First-principles data

1. lone copper adatom at a B step on Cu(111) whose edge has silver in every second site: transition-state theory on PBEsol with r2SCAN+rVV10's prefactor (remark: the same calculation in r2SCAN+rVV10 missed its lab check on barriers; the adatom is metastable, as it's lower once it enters or rearranges the surface; the added element's arrangement is assumed; the prefactor is assumed, and may be tenfold off) rate per path of descending the step by exchange (25 °C) 3.9e+10 s⁻¹, rate per path of descending the step by exchange (100 °C) 8.6e+10 s⁻¹
2. lone rhodium adatom at a B step on Rh(111) whose edge has tantalum in every second site: transition-state theory on PBEsol (remark: the same calculation in r2SCAN+rVV10 missed its lab check on barriers; the added element's arrangement is assumed; the prefactor is assumed, and may be tenfold off; only a scale, as the barrier is under 3 kT) rate per path of descending the step by exchange (400 °C) 1.2e+11 s⁻¹
3. single Rh adatom at an A step (with a square microfacet) of Ir(111): transition-state theory on r2SCAN+rVV10 (remark: this method missed its lab check on barriers; the prefactor is assumed, and may be tenfold off) rate per path of descending the step by exchange (25 °C) 0.54 s⁻¹, rate per path of descending the step by exchange (100 °C) 190 s⁻¹, rate per path of descending the step by exchange (250 °C) 160000 s⁻¹, rate per path of descending the step by exchange (400 °C) 6.4e+06 s⁻¹